DFT results

According to scalar-relativistic CCSD(T), a neutral P atom interacting with a neutral Sr atom in vacuum (lowest state found, E(AB) − E(A) − E(B)) (remark: not checked against measurements) has an interaction potential at an internuclear distance of 0.2 Å of 10595.3 eV, an interaction potential at an internuclear distance of 0.25 Å of 6513.2 eV, an interaction potential at an internuclear distance of 0.3 Å of 4242.7 eV, an interaction potential at an internuclear distance of 0.35 Å of 2920.1 eV, an interaction potential at an internuclear distance of 0.4 Å of 2107.2 eV and an interaction potential at an internuclear distance of 0.45 Å of 1560.4 eV.

According to scalar-relativistic r²SCAN, an isolated pair of neutral H and W atoms (lowest electronic state found, relative to the separate atoms) (remark: not checked against measurements) has an interaction potential at an internuclear distance of 0.07 Å of 8087.5 eV, an interaction potential at an internuclear distance of 0.1 Å of 4609.2 eV, an interaction potential at an internuclear distance of 0.125 Å of 3159.6 eV, an interaction potential at an internuclear distance of 0.15 Å of 2267.2 eV, an interaction potential at an internuclear distance of 0.2 Å of 1263.1 eV and an interaction potential at an internuclear distance of 0.25 Å of 765.1 eV.

At the scalar-relativistic Hartree-Fock level, a neutral Na atom interacting with a neutral Ar atom in vacuum (lowest state found, E(AB) − E(A) − E(B)) (remark: not checked against measurements) shows an interaction potential at an internuclear distance of 0.4 Å of 968.3 eV, an interaction potential at an internuclear distance of 0.45 Å of 736.6 eV, an interaction potential at an internuclear distance of 0.5 Å of 547.9 eV, an interaction potential at an internuclear distance of 0.6 Å of 309.2 eV, an interaction potential at an internuclear distance of 0.7 Å of 186.0 eV and an interaction potential at an internuclear distance of 0.8 Å of 119.7 eV.

At the scalar-relativistic Hartree-Fock level, a neutral Cu atom interacting with a neutral As atom in vacuum (lowest state found, E(AB) − E(A) − E(B)) (remark: not checked against measurements) shows an interaction potential at an internuclear distance of 0.6 Å of 837.7 eV, an interaction potential at an internuclear distance of 0.7 Å of 483.3 eV, an interaction potential at an internuclear distance of 0.8 Å of 289.1 eV, an interaction potential at an internuclear distance of 0.9 Å of 169.4 eV, an interaction potential at an internuclear distance of 1 Å of 100.1 eV and an interaction potential at an internuclear distance of 1.1 Å of 61.15 eV.